Calculated properties

Crystal; Symmetry; Method; α_e; Polaronic binding energy of a conduction electron [meV]; Polaron effective mass m*_p (electron) [mₑ]; Valence-band Fröhlich constant; Polaron binding energy for holes [meV]; Effective mass of the hole polaron [mₑ]
monoclinic Ga2O7Ti2; P2_1/c; r2SCAN; 4.28; 361; 12; 3.04; 255; 4.0